[DFT-PBEsol] orthorhombic GeNiSi (space group Pnma, orthorhombic): ΔEf = -0.21 eV per atom
[DFT (r2SCAN)] trigonal PtRh2Mg6 (space group P-3m1, trigonal): ΔEf = -0.49 eV per atom
[hybrid DFT (HSE06)] orthorhombic CdCa2Sb2 (space group Cmc2_1, orthorhombic): ΔEf = -0.90 eV per atom
[rev-vdW-DF2] trigonal TiZr2S2Se4 (space group P3m1, trigonal) (remark: doubtful: it includes the strain energy of another functional's geometry): ΔEf = -1.39 eV per atom